| compound | space group | system | functional | remark | result |
|---|---|---|---|---|---|
| MoRh (110) | P4/mmm, #123 | 5.8 Å thick layer | MS0 | - | workfunction 4.49 eV |
| Cu₂SnTe₃ (100) | Imm2, #44 | 4.3 Å thick layer | DFT (PBEsol) | doubtful: this method may have relaxed the cell to another structure than the given one | average DOS within approximately ±0.2 eV of the Fermi level 0.217 states/eV per atom |
| Co₃Pd (100) | I4/mmm, #139 | 5.4 Å thick layer | hybrid DFT (HSE06) | doubtful: the run may have ended in a false, metastable or unconverged electronic or spin state | average DOS within approximately ±0.2 eV of the Fermi level 0.298 states/eV per atom; near-EF spin polarization -26.20 %; max. atomic spin moment ms 2.268 μB |
| Cs₂YbCl₄ | I4/mmm, #139 | - | hybrid DFT (HSE06) | doubtful | theoretical Eg (direct) 2.772 eV |
| NbWS3Se | - | Sb substituting for Se in a sheet, 1 in 6 | r2SCAN-L | - | average DOS within approximately ±0.4 eV of the Fermi level 0.444 states/eV per atom |
| Hf2Rh | Fd-3m | Sc substituting for Hf (6-fold site), 1 in 16 | optB88-vdW | doubtful: it includes the strain energy of another functional's geometry | ΔE_sub -0.15 eV |
| CdTe | P4₂/mnm, #136 | substitutional As impurity at the Te site (AsTe), sublattice concentration 1/16 | DFT (r2SCAN) | - | lattice constant a 7.925 Å; c-axis lattice parameter 4.655 Å; ⟨d⟩ from the doped site to its 4 NNs 2.603 Å; per-atom volume change ΔV/V0 -1.562 % |
| La₃Pt₂NiSn₃ | P6̄2m, #189 | - | PET-OMat-S (machine-learned potential) | - | bulk modulus B 87 GPa |
| In₈Al (100) | I4/mmm, #139 | 10.1 Å thick layer | hybrid DFT (HSE06) | doubtful: it includes the strain energy of another functional's geometry | surface energy 0.41 J/m^2 |
| SnSi₅C₆ | Pmm2, #25 | neutral interstitial O atom (Oᵢ), periodic cell with 48 atoms | SG4 | - | theoretical width of the largest electronic gap close to EF 0.581 eV; theoretical energy of the lowest unoccupied state relative to the highest occupied state 0.581 eV |
| Hf₃FeRh₂ (110) | P4/mmm, #123 | 8.8 Å thick layer | hybrid DFT (HSE06) | - | theoretical E_gap 0.00 eV |
| MgRh₆Si₄ | P6̄m2, #187 | - | DFT (LDA) | - | average DOS within approximately ±0.4 eV of the Fermi level 0.389 states/eV per atom |
| CaPdCuGa | R3m, #160 | - | DFT (PBEsol) | - | lowest optical-branch frequency at the BZ center (negative for an imaginary mode) 82.96 1/cm |
| TiNb₂Pt | P4₂/mmc, #131 | substitutional Hf impurity at the Ti site (HfTi), sublattice concentration 1/8 | DFT (PBEsol) | - | average DOS within approximately ±0.4 eV of the Fermi level 0.871 states/eV per atom |
| Y₂LuNi₃In₃ | Amm2, #38 | - | DFT (PBEsol) | - | theoretical E_gap 0.00 eV |
| Zr₂Ag₃ (100) | P4/nmm, #129 | 3.5 Å thick layer | r2SCAN+D3(BJ)-ATM | - | surface energy 1.84 J/m^2 |